Calculated properties

DFT (r2SCAN) gives vysotskite (PdS) (No. 84) (remark: +0.53 eV and +1.00 eV on other faces) an atomic hydrogen adsorption energy minus CO adsorption energy from the r²SCAN meta-GGA of 1.02 eV.

DFT (r2SCAN) gives NiPtGe2 (No. 11) (remark: +1.53 eV on another face) an atomic hydrogen adsorption energy minus CO adsorption energy from the r²SCAN meta-GGA of 0.60 eV.